Computed values

DFT (PBEsol) run on AgPdNa₂F₆ (Fm3̄m, cubic) finished: enthalpy of formation = -1.7 eV per atom
rev-vdW-DF2 run on WReO6 (Pmma) finished: enthalpy of formation = -1.9 eV per atom
DFT (PBE) run on Fe₁₁TiErC (Imm2, orthorhombic) finished: enthalpy of formation = -0.1 eV per atom
optB86b-vdW run on PdCo₂RuSi₈ (Pmmm, orthorhombic) (remark: doubtful: it includes the strain energy of another functional's geometry) finished: enthalpy of formation = -0.4 eV per atom
LAK run on In3AlP2As2 (Pmm2) finished: enthalpy of formation = -0.5 eV per atom
optB88-vdW run on AuCl (I4/mmm) finished: enthalpy of formation = -0.1 eV per atom [lab value: AuCl (I41/amd): formation enthalpy = -35.2 kJ/mol (298 K)]
PBE+D3(BJ) run on Al₅GaP₆ (P3m1, trigonal) (remark: doubtful: it includes the strain energy of another functional's geometry) finished: enthalpy of formation = -0.6 eV per atom
DFT (PBEsol) run on NiCoFe₂B₂ (Pma2, orthorhombic) finished: enthalpy of formation = -0.3 eV per atom
r²SCAN+rVV10 run on FeSe (P63mc) (remark: doubtful: it includes the strain energy of another functional's geometry) finished: enthalpy of formation = 0.2 eV per atom [lab value: FeSe (phase not stated): formation enthalpy = -16.5 kcal/mol (298 K, precipitated)]
DFT (PBE) run on Ba2RuTaO6 (Fm-3m) finished: enthalpy of formation = -2.5 eV per atom
rev-vdW-DF2 run on Pb₂SnCGe₂ (P3m1, trigonal) (remark: doubtful: it includes the strain energy of another functional's geometry) finished: enthalpy of formation = 0.7 eV per atom
DFT (PBE) run on Ti₈CN₃ (P2/m, monoclinic) (remark: doubtful: it includes the strain energy of another functional's geometry) finished: enthalpy of formation = -1.3 eV per atom
PET-MAD-S 1.6 (machine-learned potential) run on LiPdIn2 (Fm-3m) finished: enthalpy of formation = -0.5 eV per atom
DFT (PBEsol) run on InYSc₈N₁₀ (P1̄, triclinic) (remark: doubtful: it includes the strain energy of another functional's geometry) finished: enthalpy of formation = -1.8 eV per atom
DFT (PBE) run on Ti3TaNi2Al6 (P2/m) finished: enthalpy of formation = -0.4 eV per atom
DFT (PBE) run on Cr₃VC₄ (Pmmm, orthorhombic) finished: enthalpy of formation = 0.0 eV per atom
DFT (PBEsol) run on Zr₂SrBaO₆ (I4̄2m, tetragonal) finished: enthalpy of formation = -3.4 eV per atom
MS2 run on WTiO₄ (I4̄m2, tetragonal) finished: enthalpy of formation = -2.5 eV per atom
DFT (PBEsol) run on CdMg2ZnO4 (Pm) finished: enthalpy of formation = -2.0 eV per atom
DFT (PBE) run on NbZrSiN (R3m, rhombohedral) finished: enthalpy of formation = -0.9 eV per atom
DFT-LDA run on LaBiAl2O6 (P4/nbm) finished: enthalpy of formation = -3.1 eV per atom
MACE-MPA-0 (machine-learned potential) run on ordered Ge₀.₅Si₀.₅O₂ (Cc, monoclinic) finished: enthalpy of formation = -2.4 eV per atom
PBE+D3(BJ) run on Al₃PAs₂ (I4̄m2, tetragonal) finished: enthalpy of formation = -0.5 eV per atom
PET-MAD-S 1.6+D3(BJ) (machine-learned potential) run on Na2TaNbS6 (Fm-3m) finished: enthalpy of formation = -1.1 eV per atom
WC run on ordered Ge₀.₂₅Si₀.₇₅O₂ (P312, trigonal) (remark: doubtful: it includes the strain energy of another functional's geometry) finished: enthalpy of formation = -2.4 eV per atom
DFT (PBE) run on Al₂CoO₄ (Fd3̄m, cubic) finished: enthalpy of formation = -2.4 eV per atom [lab value: formation enthalpy = -1946.8 kJ/mol (cubic, 298 K)]
MACE-MPA-0 (machine-learned potential) run on Al2O3 (Pna21) finished: enthalpy of formation = -3.2 eV per atom [lab value: formation enthalpy = -397 kcal/mol, or -3.44 eV/atom (κ, 298 K)]
DFT (r2SCAN) run on Al₃Ag₃Ni₂ (P4mm, tetragonal) finished: enthalpy of formation = 0.0 eV per atom
PBE+U run on Ni₃EuGe₂ (P6/mmm, hexagonal) finished: enthalpy of formation = -0.4 eV per atom
PET-MAD-S 1.6+D3(BJ) (machine-learned potential) run on ordered GaTe₀.₅Se₀.₅ (P3m1, trigonal) finished: enthalpy of formation = -0.5 eV per atom
PET-OMAD-S (machine-learned potential) run on Ga3AlPBi3 (Cm) finished: enthalpy of formation = 0.0 eV per atom
LAK run on ordered Sn₀.₅Ge₀.₅O₂ (Pnc2, orthorhombic) (remark: doubtful: it includes the strain energy of another functional's geometry) finished: enthalpy of formation = -1.9 eV per atom